Calculated properties

We ran r²SCAN+rVV10 on GeBi2Te4 (R-3m) (+1.5% uniaxial strain along [1-100], other dimensions held) and found that its average nearest-neighbor distance is 3.032 Å, its minimum first-shell distance around Te is 3.005 Å and its longest Te–X distance (X = first-shell neighbor) is 3.274 Å. We ran r²SCAN+rVV10 on CrSeTe (P3m1, #156) (remark: without LO-TO splitting) and found that its highest-frequency Γ mode without LO–TO splitting is 257 cm-1. We ran r²SCAN-L on the Rh-Ni compound Rh$_5$Ni (P4/mmm, #123) ([001] axis strained uniaxially by -1%) and found that its density of states within about 0.2 eV of the Fermi energy is 1.475 states/eV per atom, its strain energy is 0.890 meV atom⁻¹ and its σ (uniaxial, tension positive) is -2.370 GPa. When the Mn-Fe-Al-Sn compound Mn$_2$Fe$_4$Al$_3$Sn$_3$ (Imm2, #44) is calculated with hybrid DFT (HSE06), the net spin moment is 1.4 μB per atom.